Calculated properties

a-Si3N4 (4.3 NH2/nm², 4.3 NH/nm²) vs. a-SiO2 (4.1 OH/nm²), initial uptake of tricarbonyl(trimethylenemethane)ruthenium after the inhibitor butanal (100 Pa; a layer with a one-molecule gap in each cell wherever it stays), under 10 Pa of precursor by transition-state theory on ωB97M-V//r2SCAN+rVV10 (no better than guessing on published processes) (remark: r2SCAN+rVV10 missed its lab check on sticking probabilities; first steps on ideal surfaces, not a film's selectivity; one patch of a glass that a learned potential made; the limits are for a further step that takes 1 s or no time; the reference surface relaxed to a lower form; the slab has a lower form; this approach missed its lab check on selectivity) → lower bound on log10 of the Si3N4:SiO2 uptake-rate ratio at 150 °C -6.0, lower bound on log10 of the Si3N4:SiO2 uptake-rate ratio at 250 °C -5.3, lower bound on log10 of the Si3N4:SiO2 uptake-rate ratio at 350 °C -5.0, upper estimate of the log10 relative uptake rate, Si3N4 versus SiO2, at 150 °C -4.7, upper estimate of the log10 relative uptake rate, Si3N4 versus SiO2, at 250 °C -2.6, upper estimate of the log10 relative uptake rate, Si3N4 versus SiO2, at 350 °C 0.0